{"formula": "monoclinic ordered MgTe0.5Se0.5", "sg": "#8", "case": "conduction-band electrons", "xc": "r²SCAN+SOC", "Seebeck coefficient at 600 K (doping 1e+18 per cm³) [μV/K]": -394, "Seebeck coefficient at 600 K (doping 1e+19 per cm³) [μV/K]": -208, "Seebeck coefficient at 600 K (doping 1e+20 per cm³) [μV/K]": -103}
{"formula": "MgSnTe2", "sg": "R-3m", "case": "holes", "xc": "HSE06+SOC", "Seebeck coefficient at 600 K (doping 1e+18 per cm³) [μV/K]": -96, "Seebeck coefficient at 600 K (doping 1e+19 per cm³) [μV/K]": -57, "Seebeck coefficient at 600 K (doping 1e+20 per cm³) [μV/K]": 76}